[DFT (r2SCAN)] CdTe (F-43m), in tension along [111], other stresses relaxed: minimum Cd–Te distance at maximum stress among atoms that are neighbors in the unstrained crystal = 2.86 Å, max. Cd-Te interatomic distance at max. stress (zero-strain neighbor list) = 3.19 Å